Calculated properties

Within r²SCAN, Pt5Ga3 in Pbam is found to have a D(E) averaged from about 0.4 eV below to about 0.4 eV above E_F of 0.279 states/eV per atom, a VRH shear modulus G of 49.92 GPa, a Young's modulus (Voigt–Reuss–Hill average) of 138.4 GPa, a polycrystalline Poisson's ratio ν (Hill average) of 0.386, a longitudinal wave speed c_L in a polycrystal of 4.035 km s⁻¹ and a transverse sound velocity v_t of the polycrystalline aggregate of 1.738 km s⁻¹.
Within PBEsol, a neutral vanadium-site vacancy (v_V) (4-fold site) in V₃Mn₂Al₂ in R-3m (28 atoms per supercell) is found to have a D(E) averaged from about 0.4 eV below to about 0.4 eV above E_F of 0.779 states/eV per atom, a spin polarisation of the electronic states near the Fermi level of -18.83 %, a net spin magnetisation per cell of 4.083 μ_B and a largest atomic spin magnetic moment of 2.017 μ_B.
Within HSE06, a neutral platinum-site vacancy (V_Pt) in PtPd₂Te₆ in P-3m1 (36 atoms per supercell) is found to have a D(E) averaged from about 0.4 eV below to about 0.4 eV above E_F of 0.355 states/eV per atom.
Sb substituting for Se (site 8 of 9) in VPt4SSe9 in P3m1 (1 in 27) was studied in rVV10 (remark: doubtful: the cells may differ in a second way, such as a distortion that only some of them made, so their differences needn't come from the stated change), where its D(E) averaged from about 0.4 eV below to about 0.4 eV above E_F equals 0.407 states/eV per atom, its spin polarisation of the electronic states near the Fermi level equals 39.14 %, its net spin magnetisation per cell equals 4.113 μ_B and its largest atomic spin magnetic moment equals 1.514 μ_B.